DFT results

At the HSE06 ΔSCF on r2SCAN+rVV10 geometries level, a surface F atom (bonded to Al; 0.2 Å below the adsorbate-free surface's top heavy atom; one of 3 alike) beside intact adsorbed H2O on F-covered AlN(0001) (3 F per 4 topmost Al) (θ = 1.00 nm⁻²) (remark: its lab check passed, but had no case like this; the slab has an unscreened polarization field; the slab's own field lowers the top's lines by roughly 0.55 eV against the substrate's; a bond of the surface opens) shows a binding energy Eb of the fluorine 1s level with respect to the vacuum level of the surface without adsorbates (calibrated to one measured line) of 690.79 eV.

At the HSE06 ΔSCF on r2SCAN+rVV10 geometries level, a C atom (bonded to 3 H and N) of intact adsorbed MeNH2 on HfO2 (amorphous, 6.7 surface OH per nm²) (θ = 0.84 nm⁻²) (remark: not checked against measurements; one small patch, and a learned potential made the glass) shows a core-level C 1s binding-energy shift (relative to C bonded to 3 H and N in gaseous MeNH2) of -0.74 eV.